Simulation summary

initially bare α-quartz SiO2(0001), closed by siloxane bridges, after replacing 4.9 O per nm² by 2 F each, 1.44 nm² cell / RPBE//r2SCAN+rVV10 (remark: a rebuilt layer, which a real surface needn't reach) / shift of the vacuum level from the unmodified surface (against the potential deep in the slab) 0.57 eV
monoclinic tantalum(IV) telluride in C2/m, r²SCAN geometry, b < c < a setting / r2SCAN + Boltzmann transport with a constant relaxation time (remark: this method missed its lab check on Hall coefficients for a constant mean free path; without dispersion, so weakly bound layers or chains may lie too far apart; so anisotropic that a polycrystal's value can lie far from the mean) / ordinary weak-field Hall coefficient at 295 K (negative if electron-like) (averaged over directions) -2.70 ×10⁻¹⁰ m³/C
amorphous Ga-Zn oxide (Ga:Zn = 2:1), O atom (bonded to 2 Ga and 1 Zn; 2.96 Å from the defect) at an O vacancy holding one H (charge -1; as H on metal; the missing O was bonded to 3 Ga; nearest metals Ga at 1.9 Å, Ga at 1.9 Å, Ga at 2.3 Å, Zn at 3.2 Å and Ga at 3.3 Å) / LAK on r2SCAN geometries (remark: such values missed their lab check; a learned potential made the glass; metals trap two of the electrons, and in HSE06 such forms are almost never as stable as charge +1) / quadrupole coupling C_Q of ¹⁷O 5.59 MHz
Si2N2O in Cmc21, vacancy of N next to interstitial H, charge -1, spin 1/2, about C1 symmetry, nucleus: N with 3 Si at 1.71 to 1.78 Å, 3.21 Å from the atom with the most spin / r2SCAN on HSE06 geometries (remark: this charge is never the stable one; in a test radical the isotropic part was over 25% off the all-electron value) / isotropic ¹⁴N hyperfine coupling a 32.6 MHz / axial ¹⁴N hyperfine coupling b (A∥ = a + 2b) 2.29 MHz
gaseous GeMe3(SiH3), name: trimethyl(silyl)germane / ωB97X-D3(BJ) / zero-point energy 3.687 eV
gaseous BaMe2⁻, doublet, anion of: dimethylbarium / ωB97X-D3(BJ) / zero-point energy 1.708 eV
otherwise H-covered Si(001)-2×1 with rebonded SB steps, reaction Si3H8(g) → Si3H7* + H* (dissociative adsorption) at two neighbouring rebonded atoms at a step's foot (bare Si and bare Si), 4.73 nm² cell / r2SCAN+rVV10 / zero-point correction to the adsorption energy before reaction 0.00 eV / zero-point correction to the reaction energy (from the separated reactants to the product) 0.05 eV
chlorinated monoclinic HfO2(-111), with 9.2 Cl per nm², top Hf atom (originally bonded to 4 O and 3 Cl) carrying 4 C2H5 (the surface has 4 Cl fewer), 1.31 nm² cell / r2SCAN+rVV10 (remark: includes the strain of a crowded layer) / Bader charge of the Hf atom 2.31 e / total Bader charge of the ligands -2.18 e / outward displacement of the Hf atom 2.74 Å / length of the Hf atom's shortest bond to the surface 2.19 Å / number of the Hf atom's remaining bonds to the surface 2
gaseous AlH2Ph, name: dihydrido(phenyl)aluminium / ωB97M-V without VV10//ωB97X-D3(BJ) (remark: not checked against measurements) / mean static electronic polarizability 14.8 Å³
the reaction cyclo[C(CH2CH3)(SiI)CHCHCHCH]* → cyclo[C(CH2CH3)(Si)CHCHCHCH]* + I* on Si-terminated IrSi(011) (axes b < a < c) / optB88-vdW//rev-vdW-DF2 (remark: not checked against measurements) / reaction energy (each species adsorbed separately) 0.07 eV
amorphous multicomponent oxide with In, Ga and Zn cations in a mole ratio of 1:4:1, O atom (bonded to 2 Ga and 1 Zn; 2.70 Å from the defect) at an O vacancy (charge 0; the missing O was bonded to 1 In and 1 Ga; nearest metals Ga at 1.6 Å, In at 1.7 Å, Ga at 2.8 Å, Zn at 3.0 Å and Ga at 3.7 Å) / DFT (r2SCAN) (remark: such values missed their lab check; a learned potential made the glass) / quadrupole coupling C_Q of ¹⁷O 5.19 MHz / field-gradient asymmetry η 0.55
elemental ruthenium in P6_3/mmc, arsenic on the ruthenium sublattice at the γ_us configuration for (0001) slip by 1/3[1-100] / DFT (r2SCAN) / Bader charge of As (on the site nearest the fault plane) -0.19 e / distance from As to its nearest atom (on the site nearest the fault plane) 2.621 Å / Bader charge of As (far from the fault) -0.16 e / distance from As to its nearest atom (far from the fault) 2.661 Å / relaxation volume (far from the fault) 1.2 Å³
NH3* on Al-terminated Al3Ta(110) / rev-vdW-DF2 (remark: this method missed its lab check on binding energies) / harmonic free energy of adsorption at 10 Pa (200 °C) 0.22 eV / harmonic free energy of adsorption at 10 Pa (300 °C) 0.43 eV / harmonic free energy of adsorption at 10 Pa (400 °C) 0.64 eV
gaseous Ti(OH), name: hydroxotitanium / binary-encounter-Bethe (BEB) theory on Hartree-Fock orbitals with an ωB97M-V threshold (remark: not checked against measurements; Hartree-Fock's electronic state may differ from DFT's; a ground state's spin is unsure) / total electron-impact ionization cross section at 8 eV 0.571 Å² / total electron-impact ionization cross section at 10 eV 1.20 Å² / total electron-impact ionization cross section at 12 eV 1.79 Å² / total electron-impact ionization cross section at 15 eV 2.70 Å² / total electron-impact ionization cross section at 20 eV 3.92 Å² / total electron-impact ionization cross section at 30 eV 5.29 Å²
sublimation Y2(C2H12B2N)6(s) → Y2(C2H12B2N)6(g) (C2H12B2N has SMILES [BH3-][N+]([BH3-])(C)C), molecular crystal, space group Pna21, 4 formula units per primitive cell / PBE0-D4//rev-vdW-DF2 (remark: the same calculation in rev-vdW-DF2 missed its lab check on differences between like compounds) / static sublimation energy (no vibrations) 169.2 kJ/mol / sublimation enthalpy at 298 K (estimated as the static energy minus 2RT) 164.2 kJ/mol / D4 dispersion part of the static sublimation energy 174.0 kJ/mol
TaN in P-6m2, WC-type structure, in uniaxial strain normal to (11-20), lateral lattice held / DFT (r2SCAN) / volume change (at 18% tensile strain) 18.0 % / volume change (at 21% tensile strain) 21.0 % / volume change (at 24% tensile strain) 24.0 % / volume change (at 27% tensile strain) 27.0 % / volume change (at 30% tensile strain) 30.0 % / volume change (at 33% tensile strain) 33.0 %
H3O⁺-assisted cleavage of the Ge–O bond by HF in water for the GeH2(SiH3)-OH cluster model of SiGe, explicit solvation by 3 extra waters, 1 molar etchant in preassociated form, associative channel / ωB97M-V/SMD//B3LYP-D4 (remark: this method missed its lab check; rough, as its top isn't a saddle) / gas-phase electronic part of the Gibbs energy barrier at 25 °C -43.8 kJ/mol / continuum solvation part of the Gibbs energy barrier at 25 °C 15.6 kJ/mol / zero-point part of the Gibbs energy barrier at 25 °C 8.1 kJ/mol / thermal enthalpy part of the Gibbs energy barrier at 25 °C 3.7 kJ/mol / entropic (-TΔS) part of the Gibbs energy barrier at 25 °C 42.4 kJ/mol
Al7BN8 in Cm, arsenic-on-boron substitution (As_{B}), alloy with an ordered atomic arrangement / r2SCAN with HSE06 band edges (remark: such peaks were too low in GaN) / emission peak if radiative (electron capture at charge +1) 1.33 eV
LuNiPb in P-62m, r2SCAN-relaxed structure / DFT (r2SCAN) / product ρλ of resistivity and mean free path (constant mean free path, along a) 54.3 ×10⁻¹⁶ Ω m² / product ρλ of resistivity and mean free path (constant mean free path, along c) 10.6 ×10⁻¹⁶ Ω m² / product ρλ of resistivity and mean free path (constant mean free path, from the conductivity's mean over directions) 22.9 ×10⁻¹⁶ Ω m²
Si0.5Ge0.5(100)(2×1) with two H per dimer (one on each atom), etch step (*Si)2Ge(OH)2 + H2O(g) + H2O(g) → (*Si)Ge(OH)3 + *SiH + H2O(g) (H2O breaking the Ge-Si back bond, with a second H2O as the proton's relay; once the site has reacted with 1 H2O), at the Ge atom initially bonded to two O (1.79, 1.81 Å) and two Si (2.40, 2.41 Å), 2.40 Å bond cleaved, 1.22 nm² surface cell / HSE06-D3(BJ)//r2SCAN+rVV10 (remark: its k-points omit Γ, so the gap may be too wide; one random arrangement of the alloy) / lowest unoccupied level of the slab (after the step, with any gaseous product gone, relative to vacuum) -3.03 eV
clean Co(0001), MoOF4 adsorbed, 0.84 nm² of surface per supercell / transition-state theory on optB88-vdW//r2SCAN+rVV10 (remark: not checked against measurements; the adsorbed molecule has a nearly broken bond) / Arrhenius activation energy of molecular desorption (250 °C) 1.13 eV / log10 of the rate constant of molecular desorption in s⁻¹ (150 °C) 3.6 / log10 of the rate constant of molecular desorption in s⁻¹ (250 °C) 6.2 / log10 of the rate constant of molecular desorption in s⁻¹ (350 °C) 8.0 / log10 of the rate constant of molecular desorption in s⁻¹ (450 °C) 9.2
gas-phase reaction In(OiPr) → InH + Me2CO / transition-state theory on ωB97M-V (remark: not checked against measurements; the saddle lies below the separated products) / log10 of the high-pressure rate constant in s⁻¹ (200 °C) -0.6 / log10 of the high-pressure rate constant in s⁻¹ (300 °C) 1.8 / log10 of the high-pressure rate constant in s⁻¹ (400 °C) 3.5
CHCH2CCCHCHC + O → CHCHCCCHCHC + OH reaction with all species adsorbed on Ir(211) / rev-vdW-DF2 (remark: not checked against measurements) / reaction energy (each species adsorbed separately) -0.03 eV
As_In defect near the interface between Al2O3 and In-terminated InAs(001), 6.8 Å into the InAs from interface 1, the upper cation-terminated (001) face of InAs against Al2O3, at a site bonded to 4 As / hybrid DFT (HSE06) (remark: one site in one model; one charge is only metastable; this method missed its lab check) / transition level above valence band of amorphous Al2O3 (+1/0) 2.89 eV / transition level below conduction band of amorphous Al2O3 (+1/0) 2.54 eV
C2H4 adsorbed on Si-terminated TiSi(210) (axes b < c < a) / rev-vdW-DF2 (remark: this method missed its lab check) / adsorption energy (negative if bound) -0.77 eV / formation energy (against CH4(g) and H2(g)) 1.58 eV
Si–C bond cleavage by aqueous NH2O⁻ in the low-k organosilicate cluster model Si(OSiH3)3-CH3, associative pathway, 3 additional explicit waters, etchant concentration 1 mol/L / ωB97M-V/SMD//B3LYP-D4 (remark: this method missed its lab check; the change with temperature is unreliable; B3LYP-D4 and ωB97M-V disagree, so the saddle may be misplaced) / Gibbs energy barrier at 80 °C (largest rise from the reactants or any minimum reached first) 134.4 kJ/mol / log10 of the Eyring rate per bond in s⁻¹ (80 °C, 1 mol/L of etchant) -7.0
substrate-free ZrO2 film 6 cation layers thick, cut parallel to the (101) plane of the tetragonal P42/nmc crystal, indexed on a 3.6 × 3.6 × 5.2 Å cell, bare, doped with 1 Ge for Zr per 45 Å² cell, dopants in the middle layers / LDA on r2SCAN+rVV10 geometries (remark: not checked against measurements) / solution energy (taking up rutile GeO2 and giving off monoclinic ZrO2) 0.287 eV per Ge / magnitude of the change on doping in the vacuum-level step 0.02 eV
amorphous Al2O3 with 7.2×10¹⁴ OH/cm², reaction [C5H7O2]* + Ru(tmm)(CO)3 → [C5H7O2]Ru(tmm)(CO)2* + CO (Ru(tmm)(CO)3 = tricarbonyl(trimethylenemethane)ruthenium) at a full inhibitor layer of acetylacetone (enol) (bound by Hacac + OH* → C5H7O2* + H2O; 3.6 per nm²), less one molecule per cell,, 1.11 nm² supercell, gas pressure 10 Pa / transition-state theory on rev-vdW-DF2//r2SCAN+rVV10 (remark: not checked against measurements; an unconfirmed saddle; one patch of a glass that a learned potential made; the slab has a lower form; with estimated vibrations) / log10 of the net rate per site in s⁻¹, ignoring competing reactions (150 °C) -19.7 / log10 of the net rate per site in s⁻¹, ignoring competing reactions (250 °C) -16.3 / log10 of the net rate per site in s⁻¹, ignoring competing reactions (350 °C) -13.9
reactant complex of the gas-phase reaction HfCp2Cl2 + SiH(NH2)3 → HfHCp2Cl + SiCl(NH2)3, singlet; second reactant: a molecular model of a hydride on nitride; surface modeled: silicon nitride / ωB97X-D3(BJ) / Hf-Cl distance (bond that the reaction breaks) 2.57 Å / Hf-Cl Mayer bond order (bond that the reaction breaks) 0.88 / Si-H distance (bond that the reaction breaks) 1.48 Å / Si-H Mayer bond order (bond that the reaction breaks) 0.95 / Hf-H distance (bond that the reaction forms) 3.60 Å / Hf-H Mayer bond order (bond that the reaction forms) 0.03
ordinary oxygen site in the vicinity of the interface of amorphous HfO2 on amorphous InGaZn4O7, 1.8 Å into the amorphous HfO2 from interface 2, total charge +1, reaction: O-H → H on another O, sought towards the channel's middle / r2SCAN + harmonic transition-state theory (remark: one path at one site in one model; only H's modes are counted; no tunnelling; not checked against measurements) / kinetic isotope effect on the forward rate, hydrogen over deuterium (at 125 °C) 3.8 / kinetic isotope effect on the forward rate, hydrogen over deuterium (at 400 °C) 2.4
Zr5Si4 in P4_12_12 / r2SCAN+rVV10//rev-vdW-DF2 / harmonic enthalpy of formation at 298 K -0.981 eV/atom
CuAl in C2/m, hydrogen interstitial defect (H_{i}), lattice parameter β = 125 deg / LAK + defect scattering theory (remark: not checked against measurements) / residual resistivity in the dilute limit (averaged over directions) 2.22 μΩ cm per at.%